Crystal & Symmetry & Method & Result \\
\hline
VFeB & P-62m & PBE & ρ 6.84 g/cm^3; E_compound − E_competing phases -9 meV atom⁻¹; cohesion energy 6.10 eV per atom; DOS at the Fermi level 0.73 per eV per atom \\
RbTlSe2 & I4/mcm & PBE & ρ 5.58 g/cm^3; E_compound − E_competing phases -3 meV atom⁻¹; cohesion energy 2.65 eV per atom \\
CuPdO2 & I41/amd & r2SCAN & ρ 7.20 g/cm^3; E_compound − E_competing phases 29 meV atom⁻¹; cohesion energy 4.10 eV per atom; DOS at the Fermi level 0.20 per eV per atom \\
C4H10TeS2Br4 & P1 & r2SCAN+D4 & ρ 2.80 g/cm^3; E_compound − E_competing phases 18 meV atom⁻¹ \\
Cs2CaO2 & Ibam & r2SCAN & ρ 4.55 g/cm^3; E_compound − E_competing phases 97 meV atom⁻¹; cohesion energy 3.69 eV per atom \\
Cs2LiGdI6 & P63mc & PBE & ρ 3.85 g/cm^3; E_compound − E_competing phases 61 meV atom⁻¹; cohesion energy 2.88 eV per atom \\
CrRuBr6 & P2/c & r2SCAN+U+rVV10 & ρ 4.94 g/cm^3 \\
Na2CrTe2 & Immm & r2SCAN & ρ 3.45 g/cm^3; E_compound − E_competing phases 132 meV atom⁻¹; cohesion energy 2.76 eV per atom \\